Calculated properties

Crystal & Case & Functional & Remark & Result \\
\hline
elemental silicon & substitutional Zn dopant complexed with a substitutional Ga dopant, energetically preferred configuration in each charge state & DD-r²SCAN & - & relaxation volume of the defect with charge 0 7.4 Å^3; minimum dE_f/dε over defect orientations for biaxial tensile strain in the (001) plane, charge state 0 -88 meV/%; max. slope of formation energy vs. (001) biaxial tensile strain across orientational variants of the defect, charge 0 -43 meV/%; strain sensitivity of the defect formation energy under [110] uniaxial tensile stress, signed minimum over orientations (q = 0) -102 meV/%; maximum ∂E$_{form}$/∂ε over orientations, uniaxial tension along [110] with lateral relaxation, charge state 0 20 meV/% \\
gas-phase conversion of Al(CH$_{3}$)$_{2}$Cl to Al(SiCl$_{3}$)(CH$_{3}$)Cl via silylation by SiHCl$_{3}$ with release of CH$_{4}$ & - & ωB97M-V//ωB97X-D3(BJ) & not checked against measurements & ΔH$_{rxn}$ at 298 K 3.4 kJ/mol; free enthalpy of reaction Δ$_{r}$G at 100 °C and 1 bar 10.6 kJ/mol; free enthalpy of reaction Δ$_{r}$G at 200 °C and 1 bar 13.5 kJ/mol; free enthalpy of reaction Δ$_{r}$G at 300 °C and 1 bar 16.6 kJ/mol; free enthalpy of reaction Δ$_{r}$G at 400 °C and 1 bar 19.8 kJ/mol \\
Zn at the symmetric Σ11 (113)[1$\bar{1}$0] tilt GB in face-centered cubic Ir & substitutional (Ir replaced), solute loading 1.17 atoms per nm² & PBEsol with spin–orbit coupling + Landauer transport & the same calculation in r2SCAN missed its lab check on pure metals' clean boundaries; may not be converged & added area-specific resistance vs. the undoped boundary 0.071 fΩ m²; specific resistance (resistance × area) 0.399 fΩ m²; mean electron reflection probability 43.6 %; Landauer conductance per unit area 1.093 ×10¹⁵ S/m² \\
w-Al$_{0.75}$Sc$_{0.25}$N:B with B at 8.33% of cation sites & no applied stress, one SQS realization with cell contents Al$_{32}$Sc$_{12}$B$_{4}$N$_{48}$ & r²SCAN+rVV10 & - & mean in-plane Born effective charge of N (plane normal to c) -2.69 e; mean BEC of N along c -2.87 e \\
the gas-phase ion-pair formation e⁻ + GaCl2(NMe3) → GaCl(NMe3)⁺ + Cl⁻ + e⁻ & - & PBE0-D3(BJ)//ωB97X-D3(BJ) & not checked against measurements & reaction threshold energy from thermochemistry at 0 K 6.77 eV \\
Mo/N-terminated β-Mo$_{2}$N(001) with adsorbed C$_{2}$H$_{5}$ & - & optB88-vdW//rev-vdW-DF2 & the same calculation in rev-vdW-DF2 missed its lab check & formation energy referenced to gas-phase CH$_{4}$ and H$_{2}$ 0.72 eV \\
dried non-crystalline SiO$_{2}$ with strained, surface-exposed Si and free OH at an areal density of 1.4 nm⁻² & O atom (in C4H10O3P; bonded to P; accepting an H bond from O) of reacted BuPO3H2 (split into C4H10O3P (on Si) and H (on O)), surface coverage 0.69 nm⁻² & r²SCAN on r²SCAN+rVV10 geometries & one small patch, and a learned potential made the glass; the surface is metastable, as it has a lower form; other products may be lower & Bader charge on O in the ground state -1.49 e; Q$_{Bader}$ of O (final state, incl. core-hole charge) -0.82 e; screening electrons gained by the adsorbate with the core hole (Bader count, which overstates charge transfer) 0.08 \\
interstitial O impurity at the asymmetric Σ75 grain boundary (3 $\bar{4}$ 0)/(2 $\bar{1}$1 10) of bcc Mo, misorientation angle 52.2° & stability rank 3 (of 142 sites, from the most stable down) by ML interatomic potential, 0.67 solute atoms per nm² of area & r2SCAN meta-GGA & - & minimum O-Mo distance 2.00 Å; QTAIM (Bader) atomic charge of the O solute -1.21 e; oxygen solute atomic volume from Voronoi tessellation 12.9 Å^3 \\